Formula; Case; Functional; Remark; Surface segregation energy referenced to layer 6, negative if favored [eV]; E_seg (layer 6 → layer 2), negative if favorable [eV]; Segregation energy from the sixth atomic layer to the third atomic layer, negative if favourable [eV]; Segregation energy from the sixth to the fourth atomic layer, negative if favourable [eV]
clean (110)-oriented GaSb surface; neutral Cd atom on Ga's site, cell cross-section 1.58 nm² parallel to the surface; r2SCAN+rVV10; this method missed its lab check; -0.27; -0.19; -0.03; -0.02